At the LDA level, hexagonal LiVNBr (space group P-6m2, No. 187) shows a density of states within about 0.2 eV of the Fermi level of 0.522 states/eV per atom, a spin polarisation near the Fermi level of -15.69 % and a largest spin moment on one atom of 0.735 μB.
According to PBEsol, B2 TiCu (space group Pm-3m) has a density of states within about 0.2 eV of the Fermi level of 0.893 states/eV per atom, a mean Fermi velocity of 2.827 10⁵ m/s, a spin polarisation near the Fermi level of -4.52 %, a largest spin moment on one atom of 0.574 μB and an energy relative to the P-6m2 structure of -147.5 meV/atom.
In the lab, unstrained CrVO4 (CrVO4 type, Cmcm) shows an ordered moment of 2.1 μB (for Cr, neutron diffraction). According to PBE, orthorhombic chromium orthovanadate (space group Cmmm, No. 65) ([001] axis strained uniaxially by -1%) has a density of states within about 0.2 eV of the Fermi level of 0.355 states/eV per atom, a spin polarisation near the Fermi level of 96.34 %, a largest spin moment on one atom of 2.302 μB, an energy relative to the unstrained cell of 1.176 meV/atom and a uniaxial stress, positive in tension of -3.615 GPa.
At the PBE level, simple cubic arsenic shows a density of states within about 0.2 eV of the Fermi level of 0.440 states/eV per atom.
As measured, Mo (Im-3m) has a shear modulus of 126 GPa (bcc), a Young's modulus of 320 GPa (bcc, 293 K), a C11 of 440.8 GPa (single crystal, 298 K, adiabatic) and a C12 of 176 GPa (bcc, single crystal, 298 K). At the revPBE level, molybdenum shows a density of states within about 0.2 eV of the Fermi level of 0.628 states/eV per atom, a mean Fermi velocity of 7.770 10⁵ m/s, a shear modulus (Hill average) of 116.5 GPa, a Young's modulus (Hill average) of 303.0 GPa, an elastic constant C11 of 451.2 GPa and an elastic constant C12 of 153.8 GPa.
At the optB88-vdW level, A15 Ta3Au (space group Pm-3n) shows a density of states within about 0.2 eV of the Fermi level of 1.379 states/eV per atom.
At the PBE level, platinum shows a density of states within about 0.2 eV of the Fermi level of 1.781 states/eV per atom and a mean Fermi velocity of 4.335 10⁵ m/s.
At the PBE level, CoNiGe2 (space group Pmc21) (-1.5% biaxial strain in the (100) plane) shows a density of states within about 0.2 eV of the Fermi level of 0.344 states/eV per atom, an energy relative to the unstrained cell of 2.287 meV/atom and a mean in-plane stress, positive in tension of -2.115 GPa.
According to LDA, tetragonal Fe2Co2Pt (space group I4mm, No. 107) (remark: doubtful) has a density of states within about 0.2 eV of the Fermi level of 0.935 states/eV per atom and a spin polarisation near the Fermi level of -16.85 %.
At the rev-vdW-DF2 level, Nb4TiCN4 (space group R3m) (at 7.5 GPa) shows a density of states within about 0.2 eV of the Fermi level of 0.426 states/eV per atom.
According to BLYP, monoclinic RuPdNi2Ge4 (space group Pm, No. 6) (+1.5% equibiaxial strain in (001), other strain components zero) has a density of states within about 0.2 eV of the Fermi level of 0.557 states/eV per atom, an energy relative to the unstrained cell of 5.382 meV/atom and a mean in-plane stress, positive in tension of 3.311 GPa.
At the r2SCAN level, hexagonal LaRh3Ga2 (space group P6/mmm, No. 191) (remark: doubtful: the k-mesh, or the interpolation on it, may be too coarse) shows a density of states within about 0.2 eV of the Fermi level of 0.569 states/eV per atom.
According to PW91, a sheet of TaWS4 (in-plane strain: +3%, biaxial) has a density of states within about 0.2 eV of the Fermi level of 0.379 states/eV per atom.
According to PBEsol, hexagonal ScMgGe (space group P63/mmc, No. 194) has a density of states within about 0.2 eV of the Fermi level of 0.406 states/eV per atom.
According to PBEsol, cubic TiW (space group Pm-3m, No. 221) ([111] axis strained uniaxially by -1.2%) has a density of states within about 0.2 eV of the Fermi level of 1.608 states/eV per atom, a mean Fermi velocity of 4.609 10⁵ m/s, an energy relative to the unstrained cell of 0.982 meV/atom and a uniaxial stress, positive in tension of -1.699 GPa.
At the PBEsol level, hexagonal Hf3P2S3 (space group P-62m, No. 189) (-4.5% equibiaxial strain in (0001), other strain components zero) shows a density of states within about 0.2 eV of the Fermi level of 0.183 states/eV per atom.